At the LAK on r2SCAN geometries level, InN (P63mc) with Sn on 6.25% of the In sites (2.0×10²¹ cm⁻³) (periodic array of neutral dopants, at the undoped r2SCAN lattice, no spin-orbit coupling) (remark: not checked against measurements) shows a Fermi level referenced to the CBM in the charged, jellium-compensated undoped cell with as many conduction electrons of 2.031 eV.
According to r²SCAN, In2O3:Hf (Ia-3, [Hf] = 4.8×10²⁰ cm⁻³, 1.56% of In sites) (periodically repeated neutral dopants, site with 6 O neighbors and point symmetry 2, r2SCAN lattice constants of the pristine host, no SOC) (remark: not checked against measurements; another form is close in energy, and other methods may prefer it) has a Fermi level referenced to the CBM in the charged, jellium-compensated undoped cell with as many conduction electrons of 0.846 eV.